Computed values

Crystal	Case	Theory	Energy relative to the unstrained cell [meV/atom]	Uniaxial stress, positive in tension [GPa]
LiV2O4 spinel	-1.5% uniaxial strain along [001]	CHGNet 0.3.0 (machine-learned potential)	-0.353	0.040